Compound	Symmetry	Case	Theory	Remark	Result
VSn₂	#181	(0001) face, 4.9 Å film	PBEsol	-	work function φ 4.19 eV
α-Nb₂C	#62	(010) face, 9.2 Å film	r2SCAN	-	avg. NN distance rNN 2.128 angstrom; separation of the film's two opposite outermost atomic planes 7.693 angstrom; closest atom–atom distance 2.047 angstrom
ScFeSi	-	(100) film, about 10 Å thick (on the ordered crystal's own axes), with Co for the outermost Fe	PBEsol	-	net spin moment 0.04 Bohr magnetons per atom
CdAl₄As₄Se	#160	substitutional Te impurity at the As site (Te(As)) (site 1 of 4), 1 in 16	PBEsol	-	ΔE_sub 0.83 eV
CoAgCu₅	#107	neutral Cu monovacancy (V(Cu)) (site 5 of 5), 35-atom cell	PBEsol	-	average DOS within approximately ±0.4 eV of the Fermi level 0.569 states/eV per atom; electron spin polarization in an energy window around EF -49.72 %; net spin magnetic moment per cell 8.56 μB; largest local spin magnetic moment μ_spin 1.698 μB
ZrGa2Al3	-	(001) film, about 12 Å thick (on the ordered crystal's own axes), with In for the outermost Al	HSE06	-	average DOS within approximately ±0.2 eV of the Fermi level 0.261 states/eV per atom
Sn₅S₂Se₈	#12	freestanding sheet, 1 layer	r²SCAN+D3(BJ)	-	EA 5.21 eV
RuNi₂Al₃	#164	substitutional Si impurity at the Al site (Si(Al)) (next to 6 Ni and 2 Ru), 1 in 18	HSE06	-	ΔE_sub 0.46 eV
NiCu₂	#164	(0001) face, 12.2 Å film	HSE06	-	computed energy gap 0.00 eV
cubic TlMnCl₃	-	neutral Tl monovacancy (V(Tl)), 30-atom cell, from the pure elements	MACE-MPA-0 (machine-learned potential)	doubtful	ΔEf 1.23 eV
KCrSeTe	R3m	(11-20) surface, 7.9 Å film	HISS	-	ionization potential 4.55 eV
Na₃Sr₂CaSb₂Bi	#38	-	PET-OMat-S (machine-learned potential)	-	Voigt–Reuss–Hill shear modulus 20.30 GPa; Hill Young's modulus EH 49.19 GPa; ν_VRH 0.211; longitudinal acoustic velocity (polycrystalline average) 3.607 km/s; S-wave velocity of the polycrystalline material 2.182 km/s; elastic Debye temperature θD 226.4 K